First-principles data

## In₂S₂Se (space group #71)
rev-vdW-DF2 results
calculated band gap: 0.23 eV